Computed values

non-crystalline In-Ga oxide of metal composition In:Ga = 1:1, O atom (neighbours In at 2.02 Å (which has 4 O), In at 2.06 Å (5 O), In at 2.16 Å (6 O)), sample 1, generated by quenching, no defect introduced, smeared by 1 eV, energy axis anchored to the peak position measured for ZnO
functional: r²SCAN with half a core hole
remark: such values missed their lab check; a learned potential made the glass
O K-edge absorption onset at a cross section of 0.25 Mb: 531.30 eV
spectral centroid Ec of the oxygen K-edge absorption in the range 528 to 548 eV: 538.22 eV
photon energy of the 1st of 3 absorption maxima at the oxygen K edge: 533.5 eV
O K-edge XAS peak position (peak 2 of 3): 537.2 eV
hν at O K-edge XAS peak 3 of 3: 540.9 eV

a-InGaZnO4 (low density, 4.75 g/cc), O atom (neighbours In at 2.14 Å (which has 5 O), In at 2.16 Å (5 O), In at 2.18 Å (5 O), Zn at 2.29 Å (4 O)), quenched structure 3 without defects, reorganized into a lower-energy form, spectrum broadened by 1 eV, energy scale aligned using the measured ZnO peak
functional: LAK with a full core hole on r²SCAN geometries
remark: such values missed their lab check; a learned potential made the glass
O K-edge absorption onset at a cross section of 0.25 Mb: 531.53 eV
spectral centroid Ec of the oxygen K-edge absorption in the range 528 to 548 eV: 537.87 eV
photon energy of the 1st of 3 absorption maxima at the oxygen K edge: 534.1 eV
O K-edge XAS peak position (peak 2 of 3): 538.6 eV
hν at O K-edge XAS peak 3 of 3: 541.7 eV

amorphous indium gallium zinc oxide with an atomic ratio of In:Ga:Zn = 3:1:1, O atom (neighbours Zn at 1.94 Å (which has 4 O), In at 2.07 Å (6 O), In at 2.14 Å (5 O)), sample 1, generated by quenching, no defect introduced, smeared by 1 eV, energy axis anchored to the peak position measured for ZnO
functional: r²SCAN with a full core hole
remark: such values missed their lab check; a learned potential made the glass
O K-edge absorption onset at a cross section of 0.25 Mb: 531.03 eV
spectral centroid Ec of the oxygen K-edge absorption in the range 528 to 548 eV: 538.31 eV
photon energy of the 1st of 3 absorption maxima at the oxygen K edge: 533.1 eV
O K-edge XAS peak position (peak 2 of 3): 535.7 eV
hν at O K-edge XAS peak 3 of 3: 540.5 eV

amorphous In-Ga-Zn oxide (In:Ga:Zn = 1:1:2), O atom (neighbours Ga at 1.78 Å (which has 3 O), Zn at 1.96 Å (4 O), Zn at 2.02 Å (4 O); 3.41 Å from the defect) at an O vacancy (charge +2; the missing O was bonded to 1 In, 1 Ga and 2 Zn; nearest metals Zn at 2.4 Å, In at 2.5 Å, Zn at 2.7 Å, Zn at 2.9 Å and Ga at 3.0 Å), 1 eV broadening, energy scale calibrated to ZnO's measured peak
functional: r²SCAN with a full core hole
remark: such values missed their lab check; a learned potential made the glass; includes a lasting rearrangement of the glass
O K-edge absorption onset at a cross section of 0.25 Mb: 531.18 eV
spectral centroid Ec of the oxygen K-edge absorption in the range 528 to 548 eV: 538.42 eV
photon energy of the 1st of 3 absorption maxima at the oxygen K edge: 533.0 eV
O K-edge XAS peak position (peak 2 of 3): 536.7 eV
hν at O K-edge XAS peak 3 of 3: 538.9 eV

non-crystalline In-Zn oxide of metal composition In:Zn = 1:1, O atom (of those within 4 Å) whose 1s level changes most at an O vacancy (charge +2)
functional: r²SCAN with a full core hole
remark: such values missed their lab check; a learned potential made the glass; some sites aren't minima in HSE06; some sites include a lasting rearrangement of the glass
O K-edge XAS onset energy averaged over 16 sites (at a cross section of 0.25 Mb, broadened by 1 eV, aligned to the experimental ZnO peak): 531.41 eV
photon energy at which the O K-edge absorption cross-section rises to 0.25 Mb (lowest of 16 sites, 1 eV broadening, calibrated on the experimental ZnO peak): 530.81 eV
highest O K-edge XAS onset energy among 16 sites (at a cross section of 0.25 Mb, broadened by 1 eV, aligned to the experimental ZnO peak): 532.09 eV
1σ scatter of the O K-edge XAS onset over 16 sites: 0.35 eV
mean O K-edge absorption threshold energy over the 6 sites coordinated to 2 In and 2 Zn (defined at 0.25 Mb, 1 eV broadening, energy axis calibrated on the measured ZnO peak): 531.52 eV
mean O K-edge absorption threshold energy over the 4 sites coordinated to 3 In and 1 Zn (defined at 0.25 Mb, 1 eV broadening, energy axis calibrated on the measured ZnO peak): 531.50 eV

amorphous In-Ga oxide (In:Ga = 3:1), O atom (of a hydroxyl; neighbours In at 2.21 Å (which has 6 O), In at 2.25 Å (6 O), In at 2.41 Å (7 O); H at 0.973 Å; 0.97 Å from the defect) at interstitial H (charge +1; as a hydroxyl; nearest metals In at 2.7 Å, In at 2.8 Å, In at 2.8 Å, Ga at 3.0 Å and In at 3.2 Å), 1 eV broadening, energy scale calibrated to ZnO's measured peak
functional: LAK with a full core hole on r²SCAN geometries
remark: such values missed their lab check; a learned potential made the glass; includes a lasting rearrangement of the glass
O K-edge absorption onset at a cross section of 0.25 Mb: 533.55 eV
spectral centroid Ec of the oxygen K-edge absorption in the range 528 to 548 eV: 538.96 eV
photon energy of the 1st of 2 absorption maxima at the oxygen K edge: 535.6 eV
O K-edge XAS peak position (peak 2 of 2): 541.7 eV

amorphous In-Ga-Zn oxide (In:Ga:Zn = 4:2:3), O atom (of a hydroxyl; neighbours Zn at 2.02 Å (which has 4 O), In at 2.21 Å (6 O), Zn at 2.26 Å (5 O); H at 0.970 Å; 0.97 Å from the defect) at interstitial H (charge +1; as a hydroxyl; nearest metals Zn at 2.5 Å, Zn at 2.7 Å, Zn at 2.8 Å, In at 2.9 Å and Ga at 3.6 Å), 1 eV broadening, energy scale calibrated to ZnO's measured peak
functional: LAK with a full core hole on r²SCAN geometries
remark: such values missed their lab check; a learned potential made the glass
O K-edge absorption onset at a cross section of 0.25 Mb: 533.14 eV
spectral centroid Ec of the oxygen K-edge absorption in the range 528 to 548 eV: 539.25 eV
photon energy of the 1st of 3 absorption maxima at the oxygen K edge: 536.1 eV
O K-edge XAS peak position (peak 2 of 3): 540.7 eV
hν at O K-edge XAS peak 3 of 3: 544.3 eV

amorphous indium gallium zinc oxide with an atomic ratio of In:Ga:Zn = 3:1:2, O atom (neighbours Ga at 1.95 Å (which has 5 O), In at 2.06 Å (5 O), In at 2.10 Å (6 O)), sample 1, generated by quenching, no defect introduced, smeared by 1 eV, energy axis anchored to the peak position measured for ZnO
functional: r²SCAN with half a core hole
remark: such values missed their lab check; a learned potential made the glass
O K-edge absorption onset at a cross section of 0.25 Mb: 531.56 eV
spectral centroid Ec of the oxygen K-edge absorption in the range 528 to 548 eV: 538.53 eV
photon energy of the 1st of 3 absorption maxima at the oxygen K edge: 534.7 eV
O K-edge XAS peak position (peak 2 of 3): 540.1 eV
hν at O K-edge XAS peak 3 of 3: 544.5 eV